r²SCAN gives a (110)-oriented surface of orthorhombic TaRu in Cmmm (film thickness 9.0 Å) a work function Φ of 4.5 eV. SG4 gives a (100)-oriented surface of orthorhombic V5Ge in Cmmm (film thickness 8.2 Å) a work function Φ of 4.7 eV. r²SCAN gives a (10-10)-oriented surface of hexagonal Y3Ir2AgIn3 in P-62m (film thickness 6.6 Å) a work function Φ of 3.2 eV. HSE predicts that a (001)-oriented surface of orthorhombic ScPdIn2 in Cmcm (film thickness 10.9 Å) (remark: doubtful: the differences between the cells may be largely numerical noise or rounding) has a work function Φ of 3.9 eV. SCAN+rVV10 gives a (0001) thin film of Pt3Zn2 (film thickness ~11 Å, {111}-oriented with respect to the parent cubic axes, Rh in place of the outermost Pt) a work function Φ of 5.3 eV. r²SCAN+rVV10 gives a (10-11)-oriented surface of rhombohedral Ti2In2N in R-3m (film thickness 8.1 Å) a work function Φ of 3.6 eV. DFT-LDA predicts that a (001)-oriented surface of tetragonal MgRhZn in I4/mmm (film thickness 6.8 Å) has a work function Φ of 3.6 eV. HSE predicts that a (110) film of Rh5CoAl4 (about 8 Å thick, with Cu for the outermost Al) has a work function Φ of 4.7 eV. GGA-PBEsol gives a (001)-oriented surface of orthorhombic ZrCuGe in Pnma (film thickness 11.0 Å) a work function Φ of 3.5 eV. BEEF-vdW predicts that a (110)-oriented surface of monoclinic MgAg8Sn2 in C2/m (film thickness 11.8 Å) has a work function Φ of 4.4 eV. HSE12s predicts that the (110) surface of Y2RuCo in Fm-3m (11.8 Å film) (remark: doubtful) has a work function Φ of 3.3 eV. r²SCAN+rVV10 gives the (11-20) surface of Cr3N in P6322 (11.5 Å film) a work function Φ of 3.7 eV.